DFT results

| Formula | Space group | System | Theory | Remark | Work function φ [eV] |
|---|---|---|---|---|---|
| cubic MnRhPtAl(110) | F-43m, No. 216 | 6.4 Å thick film | r²SCAN | - | 4.67 |
| orthorhombic SrFe$_2$NAs(100) | Cmcm, No. 63 | 5.8 Å thick film | HSE | doubtful | 3.37 |
| tetragonal MnAg$_3$Se$_4$(100) | I-42m, No. 121 | 8.8 Å thick film | GGA-PBEsol | - | 5.24 |
| tetragonal Ta$_2$Ru(001) | I4/mmm, No. 139 | 14.5 Å thick film | r²SCAN | - | 4.28 |
| ZrMo$_4$ | - | (100)-cut slab, ~7 Å thick ({210} of the parent cubic lattice), outermost Mo replaced by Nb | GGA-PBEsol | - | 4.21 |
| orthorhombic Sc$_5$As$_4$Se(010) | Immm, No. 71 | 10.8 Å thick film | GGA-PBEsol | - | 3.90 |
| rhombohedral Au$_2$SbTe(11-20) | R-3m, No. 166 | 6.1 Å thick film | r²SCAN+SOC | - | 4.49 |
| monoclinic MgZn$_2$(001) | C2/c, No. 15 | 12.1 Å thick film | GGA-PBEsol | - | 3.77 |
| cubic Cu$_3$Zn(111) | Pm-3m, No. 221 | 4.2 Å thick film | DFT-LDA | doubtful | 4.84 |
| orthorhombic Rh$_4$Ni(001) | Immm, No. 71 | 6.6 Å thick film | GGA-PBEsol | - | 4.84 |
| IrRh2CoAl4 | R-3m | (10-10) surface, 3.6 Å film | r²SCAN | - | 4.32 |
| orthorhombic CrRu$_2$(010) | Pnma, No. 62 | 4.0 Å thick film | GGA-PBEsol | - | 4.82 |
| tetragonal Ca$_5$Ga(110) | P4/mmm, No. 123 | 10.6 Å thick film | optB88-vdW | - | 1.93 |
| CoPtNi3 | R3m | (11-20) surface, 3.9 Å film | HSEsol | - | 4.57 |
| FrAgF5 | C2/m | (100) surface, 13.3 Å film | HISS | - | 9.58 |
| orthorhombic Sc$_7$Rh$_2$Se$_2$(010) | Imm2, No. 44 | 21.0 Å thick film | vdW-DF3-opt2 | - | 4.03 |
| Mg2PdAl | P63/mmc | (0001) surface, 8.6 Å film | r²SCAN+D3(BJ)-ATM | - | 2.98 |
| Y$_2$PtTe | - | (11-20)-cut slab, film thickness ~10 Å, plane indexed on the ordered lattice, Ir replacing the outermost Pt atoms | GGA-PBEsol | - | 3.64 |
| orthorhombic CuTiGe(010) | Pnma, No. 62 | 9.5 Å thick film | vdW-DF3-opt2 | - | 4.63 |
| Pd$_6$Zn$_2$B | - | (111)-cut slab, film thickness ~9 Å, plane indexed on the ordered lattice, Rh replacing the outermost Pd atoms | GGA-PBEsol | - | 4.97 |
| rhombohedral Zr$_6$RuIn(10-10) | R-3, No. 148 | 11.7 Å thick film | GGA-PBEsol | - | 3.64 |
| monoclinic HfZrTiTe$_6$ | Cm, No. 8 | two-dimensional structure, 2L | r²SCAN+rVV10 | - | 4.99 |
| MnCr2TaO8 | Cmmm | (010) surface, 9.6 Å film | r²SCAN+rVV10 | not the ground state | 6.55 |
| monoclinic ordered Hf$_{0.5}$Zr$_{0.5}$WC$_2$(010) | C2/m, No. 12 | 7.9 Å thick film | HSE12s | - | 3.62 |
| tetragonal Y5AuTe4 (001) | I4/m | 6.1 Å slab | r²SCAN | - | 3.25 |
| monoclinic Y$_5$S$_6$(010) | C2/m, No. 12 | 11.5 Å thick film | DFT-LDA | - | 3.22 |
| rhombohedral Sc$_3$C(11-20) | R-3m, No. 166 | 9.8 Å thick film | r²SCAN | - | 3.04 |
| InGaBi2 | C2/m | (110) surface, 4.3 Å film | r²SCAN | doubtful | 4.01 |
| MnFeAs | P-62m | (10-10) surface, 16.1 Å film | HISS | - | 4.15 |
| CsF2 | - | (001) film, about 11 Å thick, with Br for the outermost F | GGA-PBEsol | - | 5.70 |
| tetragonal Y$_2$ZnAl(110) | P4/mmm, No. 123 | 5.0 Å thick film | HSE12+SOC | - | 3.39 |
| Sc5AsTe5 | C2/m | (100) surface, 18.1 Å film | GGA-PBEsol | - | 3.97 |